Simulation summary

compound, space group, theory, result
monoclinic TiNb₂S₄, C2/m, r²SCAN, partial DOS of Ti 3d states at EF per eV and Ti atom 1.10; partial DOS of Nb 4d states at EF per eV and Nb atom 0.40; partial DOS of S 3p states at EF per eV and S atom 0.063
cubic Ho₄Sb₃, I4̄3d, r2SCAN+rVV10, partial DOS of Ho 5d states at EF per eV and Ho atom 1.32; partial DOS of Sb 5s states at EF per eV and Sb atom 0.009; partial DOS of Sb 5p states at EF per eV and Sb atom 0.14
Ca7Ga3N2, Cmmm, r²SCAN, partial DOS of Ca 3d states at EF per eV and Ca atom 0.31; partial DOS of Ga 4s states at EF per eV and Ga atom 0.020; partial DOS of Ga 4p states at EF per eV and Ga atom 0.96; partial DOS of N 2p states at EF per eV and N atom 0.085
tetragonal Co₄Al₃Si, P4/mmm, r²SCAN, partial DOS of Co 3d states at EF per eV and Co atom 0.40; partial DOS of Al 3p states at EF per eV and Al atom 0.12; partial DOS of Si 3p states at EF per eV and Si atom 0.13
Ca2TaPt4Ga3, P-4m2, r²SCAN, partial DOS of Ca 3d states at EF per eV and Ca atom 0.31; partial DOS of Ta 5d states at EF per eV and Ta atom 1.48; partial DOS of Pt 5d states at EF per eV and Pt atom 0.24; partial DOS of Ga 4s states at EF per eV and Ga atom 0.046; partial DOS of Ga 4p states at EF per eV and Ga atom 0.43
orthorhombic Sr₂GaSi₃, Fmmm, r²SCAN, partial DOS of Sr 4d states at EF per eV and Sr atom 0.51; partial DOS of Ga 4s states at EF per eV and Ga atom 0.10; partial DOS of Ga 4p states at EF per eV and Ga atom 0.26; partial DOS of Si 3p states at EF per eV and Si atom 0.23
PdGaSn3, C2/m, r²SCAN, partial DOS of Pd 4d states at EF per eV and Pd atom 0.14; partial DOS of Ga 4s states at EF per eV and Ga atom 0.082; partial DOS of Ga 4p states at EF per eV and Ga atom 0.21; partial DOS of Sn 5s states at EF per eV and Sn atom 0.082; partial DOS of Sn 5p states at EF per eV and Sn atom 0.26
ScRhIn, P-62m, r²SCAN, partial DOS of Sc 3d states at EF per eV and Sc atom 0.70; partial DOS of Rh 4d states at EF per eV and Rh atom 0.44; partial DOS of In 5s states at EF per eV and In atom 0.029; partial DOS of In 5p states at EF per eV and In atom 0.57
orthorhombic Sr₄FeIrO₈, Cmmm, r2SCAN+U, partial DOS of Sr 4d states at EF per eV and Sr atom 0.065; partial DOS of Fe 3d states at EF per eV and Fe atom 0.12; partial DOS of Ir 5d states at EF per eV and Ir atom 2.67; partial DOS of O 2p states at EF per eV and O atom 0.29
Zr2RhGe, Pmc21, r²SCAN, partial DOS of Zr 4d states at EF per eV and Zr atom 1.06; partial DOS of Rh 4d states at EF per eV and Rh atom 0.61; partial DOS of Ge 4s states at EF per eV and Ge atom 0.012; partial DOS of Ge 4p states at EF per eV and Ge atom 0.17
orthorhombic TiRuSi, Ima2, r²SCAN, partial DOS of Ti 3d states at EF per eV and Ti atom 0.42; partial DOS of Ru 4d states at EF per eV and Ru atom 0.36; partial DOS of Si 3p states at EF per eV and Si atom 0.084
cubic ScFe₄Sb₁₂, Im3̄, r²SCAN, partial DOS of Sc 3d states at EF per eV and Sc atom 0.78; partial DOS of Fe 3d states at EF per eV and Fe atom 0.40; partial DOS of Sb 5s states at EF per eV and Sb atom 0.021; partial DOS of Sb 5p states at EF per eV and Sb atom 0.13
cubic Ti₆Ni₁₆Ge₇, Fm3̄m, r²SCAN, partial DOS of Ti 3d states at EF per eV and Ti atom 0.88; partial DOS of Ni 3d states at EF per eV and Ni atom 0.52; partial DOS of Ge 4s states at EF per eV and Ge atom 0.024; partial DOS of Ge 4p states at EF per eV and Ge atom 0.28
orthorhombic Ni₄SnAs₃, Imm2, r²SCAN, partial DOS of Ni 3d states at EF per eV and Ni atom 0.42; partial DOS of Sn 5s states at EF per eV and Sn atom 0.080; partial DOS of Sn 5p states at EF per eV and Sn atom 0.24; partial DOS of As 4s states at EF per eV and As atom 0.055; partial DOS of As 4p states at EF per eV and As atom 0.32
Y3Au4Si4, Immm, r²SCAN, partial DOS of Y 4d states at EF per eV and Y atom 0.59; partial DOS of Au 5d states at EF per eV and Au atom 0.081; partial DOS of Si 3p states at EF per eV and Si atom 0.20
monoclinic La₂Ga₂Ge, C2/m, r²SCAN, partial DOS of La 5d states at EF per eV and La atom 0.85; partial DOS of La 4f states at EF per eV and La atom 0.072; partial DOS of Ga 4s states at EF per eV and Ga atom 0.022; partial DOS of Ga 4p states at EF per eV and Ga atom 0.29; partial DOS of Ge 4s states at EF per eV and Ge atom 0.034; partial DOS of Ge 4p states at EF per eV and Ge atom 0.12
orthorhombic Yb₃Cu₆Sn₅, Immm, r²SCAN, partial DOS of Yb 5d states at EF per eV and Yb atom 0.43; partial DOS of Yb 4f states at EF per eV and Yb atom 1.55; partial DOS of Cu 3d states at EF per eV and Cu atom 0.10; partial DOS of Sn 5s states at EF per eV and Sn atom 0.036; partial DOS of Sn 5p states at EF per eV and Sn atom 0.40
hexagonal CaAlGe, P6̄m2, r²SCAN, partial DOS of Ca 3d states at EF per eV and Ca atom 0.44; partial DOS of Al 3p states at EF per eV and Al atom 0.23; partial DOS of Ge 4s states at EF per eV and Ge atom 0.036; partial DOS of Ge 4p states at EF per eV and Ge atom 0.16
TiBe12, I4/mmm, r²SCAN, partial DOS of Ti 3d states at EF per eV and Ti atom 0.90
orthorhombic Rh₂SnSb, Pmc2₁, r²SCAN, partial DOS of Rh 4d states at EF per eV and Rh atom 0.18; partial DOS of Sn 5s states at EF per eV and Sn atom 0.023; partial DOS of Sn 5p states at EF per eV and Sn atom 0.11; partial DOS of Sb 5s states at EF per eV and Sb atom 0.023; partial DOS of Sb 5p states at EF per eV and Sb atom 0.14
tetragonal SrZrBi, P4/nmm, r2SCAN+rVV10, partial DOS of Sr 4d states at EF per eV and Sr atom 0.15; partial DOS of Zr 4d states at EF per eV and Zr atom 0.74; partial DOS of Bi 6s states at EF per eV and Bi atom 0.003; partial DOS of Bi 6p states at EF per eV and Bi atom 0.032
rhombohedral La₂AuAl₆Ge₄, R3̄m, r²SCAN, partial DOS of La 5d states at EF per eV and La atom 0.63; partial DOS of La 4f states at EF per eV and La atom 0.084; partial DOS of Au 5d states at EF per eV and Au atom 0.023; partial DOS of Al 3p states at EF per eV and Al atom 0.11; partial DOS of Ge 4s states at EF per eV and Ge atom 0.023; partial DOS of Ge 4p states at EF per eV and Ge atom 0.13
orthorhombic HfTaNi₄, Imma, r²SCAN, partial DOS of Hf 5d states at EF per eV and Hf atom 0.34; partial DOS of Ta 5d states at EF per eV and Ta atom 0.38; partial DOS of Ni 3d states at EF per eV and Ni atom 0.28
La4GaSiN, Cmcm, r²SCAN, partial DOS of La 5d states at EF per eV and La atom 0.53; partial DOS of La 4f states at EF per eV and La atom 0.074; partial DOS of Ga 4s states at EF per eV and Ga atom 0.024; partial DOS of Ga 4p states at EF per eV and Ga atom 0.67; partial DOS of Si 3p states at EF per eV and Si atom 0.10; partial DOS of N 2p states at EF per eV and N atom 0.028